1. bulk diffusion of silicon in bcc molybdenum: DFT-PBEsol (remark: the same calculation in r2SCAN missed its lab check) excess energy of Si on a substitutional site over the most favorable Si configuration there 0.00 eV, substitutional silicon–molybdenum vacancy pair energy relative to the most stable silicon state there 2.83 eV
2. Si diffusion in bulk fcc Cu: DFT-PBEsol (remark: the same calculation in r2SCAN missed its lab check) excess energy of Si on a substitutional site over the most favorable Si configuration there 0.00 eV, substitutional silicon–copper vacancy pair energy relative to the most stable silicon state there 1.14 eV